Simulation summary

LAK on r2SCAN geometries run on InGaZnO4 (amorphous), Zn atom (bonded to 5 O; 3.08 Å from the defect) at an O vacancy holding one H (charge +1; as H on metal; the missing O was bonded to 1 In, 1 Ga and 2 Zn; nearest metals Ga at 2.0 Å, Zn at 2.2 Å, Zn at 2.4 Å, In at 3.0 Å and Ga at 3.1 Å) (remark: such values missed their lab check; a learned potential made the glass; the sign means little, as η is near 1) finished: quadrupole coupling C_Q of ⁶⁷Zn = -14.6 MHz